1. rhombohedral Cs6VF12 (R-3, #148): r²SCAN crystallographic density D_x 3.33 g/cm3, decomposition energy (negative if stable) 58 meV/atom, cohesion energy 3.80 eV per atom, DOS(E_F) 0.42 per eV per atom
2. monoclinic Ga2Te3 (Cc, #9): r²SCAN crystallographic density D_x 5.41 g/cm3, decomposition energy (negative if stable) -3 meV/atom, cohesion energy 2.90 eV per atom [measured: Ga2Te3 (F-43m): cohesive energy 3.04 eV per atom (heats of formation); Ga2Te3 (zinc blende, F-43m): density 5.57 g/cm³]
3. MgZn3S4 (P-43m): r²SCAN crystallographic density D_x 3.56 g/cm3, decomposition energy (negative if stable) 19 meV/atom, cohesion energy 3.38 eV per atom
4. monoclinic BaIn4Se7 (Pc, #7): r2SCAN+rVV10 crystallographic density D_x 5.21 g/cm3, decomposition energy (negative if stable) 36 meV/atom, cohesion energy 3.61 eV per atom
5. monoclinic GeAsN3 (P21, #4): r²SCAN crystallographic density D_x 4.74 g/cm3, decomposition energy (negative if stable) 381 meV/atom, cohesion energy 3.92 eV per atom
6. sodalite-type Ca4Al6O12Te: r²SCAN crystallographic density D_x 2.77 g/cm3, decomposition energy (negative if stable) -5 meV/atom, cohesion energy 6.09 eV per atom
7. triclinic Mg2V2O7 (P-1, #2): r²SCAN crystallographic density D_x 3.28 g/cm3, decomposition energy (negative if stable) 9 meV/atom, cohesion energy 5.74 eV per atom [measured: density 3.1 g/cm³ (triclinic)]
8. Ca3AlSb3 (Pnma): r2SCAN+rVV10 crystallographic density D_x 4.15 g/cm3, decomposition energy (negative if stable) -13 meV/atom, cohesion energy 3.70 eV per atom [measured: density 4.14 g/cm³ (orthorhombic, calculated from X-ray cell)]
9. Sb2Br9 (P-3m1): r2SCAN+rVV10 crystallographic density D_x 3.62 g/cm3, decomposition energy (negative if stable) 125 meV/atom, cohesion energy 2.08 eV per atom, DOS(E_F) 0.27 per eV per atom
10. B2 YAg: r²SCAN crystallographic density D_x 6.86 g/cm3, decomposition energy (negative if stable) -43 meV/atom, cohesion energy 3.82 eV per atom, DOS(E_F) 0.56 per eV per atom
11. BaMn2Ru4O11 (Cc): r2SCAN+U crystallographic density D_x 6.55 g/cm3, decomposition energy (negative if stable) 27 meV/atom
12. cubic Sr4Os6O19 (I23, #197): r²SCAN crystallographic density D_x 7.64 g/cm3, decomposition energy (negative if stable) -12 meV/atom, cohesion energy 5.57 eV per atom